When Ge2 Hf1 O8 Sn1 [Cmm2, #35] is calculated with PET-MAD-S 1.6 (machine-learned potential), the bulk modulus is 223 GPa.
When Ag3 As1 S2 Te2 [C2, #5] is calculated with MACE-MPA-0 (machine-learned potential), the bulk modulus is 33 GPa.
When Ba1 F1 Mg1 Sb1 [P4/nmm, #129] is calculated with r2SCAN, the bulk modulus is 42 GPa.
We ran MACE-MPA-0 (machine-learned potential) on Ba1 Cu4 P2 [Cmmm, #65] and found that its bulk modulus is 64 GPa.
When O5 P1 Sb1 [P4/nmm, #129] is calculated with SevenNet-0 (machine-learned potential), the bulk modulus is 145 GPa.
We ran PBEsol on Cd1 Mg1 P4 Si2 [I-4, #82] and found that its bulk modulus is 80 GPa.
We ran PET-OMat-S (machine-learned potential) on Au2 Cu1 In1 [P4/mmm, #123] and found that its bulk modulus is 104 GPa.
We ran r2SCAN on Al1 Co1 Cu1 Nb1 [F-43m, #216] and found that its bulk modulus is 194 GPa.
When In2 La1 Mg6 [P4/mmm, #123] is calculated with vdW-DF3-opt2, the bulk modulus is 43 GPa.
We ran MACE-MPA-0 (machine-learned potential) on Ru4 V3 Zr1 [P4/mmm, #123] and found that its bulk modulus is 166 GPa.
When C1 Nb1 Sn1 W1 [P-6m2, #187] is calculated with PET-MAD-S 1.6 (machine-learned potential), the bulk modulus is 153 GPa.
When Rh2 Sc3 [P-3m1, #164] is calculated with PET-OMat-S (machine-learned potential), the bulk modulus is 102 GPa.
When As1 Ge1 Ru2 Sr1 [I4mm, #107] is calculated with PET-OMat-S (machine-learned potential), the bulk modulus is 76 GPa.
When Ba1 O8 S2 Zn1 [R-3, #148] is calculated with MACE-MPA-0 (machine-learned potential), the bulk modulus is 53 GPa.
We ran LDA on SrRhGa [P4/nmm] and found that its bulk modulus is 51 GPa.
We ran HSE06+D3(BJ) on Nb1 S2 Se2 W1 [P-6m2, #187] and found that its bulk modulus is 69 GPa.